DFT results

rhombohedral bismuth sulfate (No. 148) by r2SCAN with independent particles and HSE06's gap, at long wavelengths => zero-frequency birefringence at the independent-particle level 0.012, long-wavelength refractive index (IPA) 1.66